formula	case	method	remark	electromechanical coupling kt² [%]
w-ZnS:Cd with Cd at 8.33% of cation sites	zero pressure, one Zn₄₄Cd₄S₄₈ SQS	LDA	not checked against measurements	0.4
ZnO (wurtzite), Na content 8.33% and B content 8.33% of cation sites	zero pressure, one Zn₄₀Na₄B₄O₄₈ SQS	LDA	not checked against measurements	11.3
GaN (wurtzite), Ca content 4.17% and Ge content 4.17% of cation sites	zero pressure, one Ga₄₄Ca₂Ge₂N₄₈ SQS	r²SCAN+rVV10	not checked against measurements	1.9
w-Al₀.₆₇Sc₀.₃₃N:(Hf,C) with Hf substituting 8.33% of cations and C substituting 8.33% of anions	zero pressure, one Al₂₈Sc₁₆Hf₄C₄N₄₄ SQS	HSE06	the same calculation in r2SCAN+rVV10 missed its lab check	26.6
wurtzite ZnO with Sc on 8.33% of the cation sites and compensating vacancies on 4.17% of the cation sites	stress-free, one quasi-random Zn42Sc4O48 cell	r²SCAN	not checked against measurements; functionals disagree widely	18.5
w-ZnS:Ca with Ca at 25% of cation sites	zero pressure, one Zn₃₆Ca₁₂S₄₈ SQS	r²SCAN	not checked against measurements	9.6